DFT results

1. Au1 Ge1 La2 [P4/mmm], (110) slab, slab thickness = 5.1 Å: r2SCAN+SOC (remark: doubtful: it includes the strain energy of another functional's geometry) surface energy σ 0.75 J/m²
2. Ni1 O6 Y2 Zn1 [R-3], (11-20) slab, slab thickness = 8.1 Å: CHGNet 0.3.0 (machine-learned potential) surface energy σ 0.64 J/m²
3. Au3 In1 Sc4 [R-3m], (11-20) slab, slab thickness = 7.2 Å: GGA-PBEsol surface energy σ 1.21 J/m²
4. titanium monoselenide [Pnma], (110) slab, slab thickness = 9.0 Å: PET-OMat-S (machine-learned potential) surface energy σ 1.12 J/m²
5. Ga2 Rh2 Y1 [P4/nmm], (100) slab, slab thickness = 4.2 Å: HISS (remark: doubtful: it includes the strain energy of another functional's geometry) surface energy σ 1.50 J/m²
6. Pd3 Ti5 [P4/mmm], (110) slab, slab thickness = 6.1 Å: HSE (remark: doubtful: it includes the strain energy of another functional's geometry) surface energy σ 2.02 J/m²
7. dimolybdenum carbide [R-3m], (11-20) slab, slab thickness = 5.9 Å: PET-OMat-S (machine-learned potential) surface energy σ 2.86 J/m²
8. Hf2 Se3 [P21/m], (110) slab, slab thickness = 12.7 Å: HISS (remark: doubtful: it includes the strain energy of another functional's geometry) surface energy σ 1.32 J/m²
9. Au1 Ba1 Pd2 [R-3m], (11-20) slab, slab thickness = 11.6 Å: HSE (remark: doubtful: it includes the strain energy of another functional's geometry) surface energy σ 0.80 J/m²
10. La6Co2Pd [P-31m], (11-20) surface, 13.9 Å film: GGA-PBEsol surface energy σ 0.91 J/m²
11. B-type lutetium oxide, (100) slab, slab thickness = 17.9 Å: GGA-PBEsol surface energy σ 1.29 J/m²
12. Ba2PbF6 [Immm], (001) surface, 6.4 Å film: r²SCAN surface energy σ 0.53 J/m²
13. Co2Ni3Cu [P-3m1], (0001) surface, 6.1 Å film: r2SCAN+rVV10 (remark: doubtful: it includes the strain energy of another functional's geometry) surface energy σ 2.19 J/m²
14. Hf3 Rh2 Ta1 [P4/mmm], (110) slab, slab thickness = 6.9 Å: r2SCAN+SOC (remark: doubtful: it includes the strain energy of another functional's geometry) surface energy σ 2.04 J/m²
15. Al1 Cu2 Ni1 [R3m], (11-20) slab, slab thickness = 6.5 Å: DFT-LDA (remark: doubtful: it includes the strain energy of another functional's geometry) surface energy σ 2.10 J/m²
16. Ag1 Cd1 In1 S3 [Cm], (010) slab, slab thickness = 6.1 Å: DFT-LDA (remark: doubtful: it includes the strain energy of another functional's geometry) surface energy σ 0.59 J/m²